DFT results

Compound	Space group	System	Theory	Near-Fermi-level density of states (DOS, window half-width ≈ 0.2 eV) [states/eV per atom]
Co2ZrSi6	P-3m1	-	PBEsol	0.310
WMoP2Br2	P-6m2	at 1.5 GPa	rVV10	0.964